First-principles data

When Na_i diffusion in dimolybdenum carbide (Mo2C) (No. 60) (axes a < c < b) is calculated with RPBE on r2SCAN geometries (remark: not checked against measurements), the diffusion barrier along [001] is 0.72 eV, the barrier to long-range 3D migration is 2.10 eV and the highest saddle-point energy along the Na diffusion path relative to bulk Na is 7.47 eV.
We ran r2SCAN-D4/SMD//B3LYP-D4 with 12 explicit outer waters on the aqueous half-reaction [VOF(OH)2] + 2 H2O + H⁺ + e⁻ ⇌ [VOF(OH)(H2O)3] (remark: the method's mean absolute error on like measurements is 0.30 V; a species often fell apart among outer waters; a structure keeps a stray imaginary mode) and found that its standard reduction potential on the SHE scale is 0.26 V.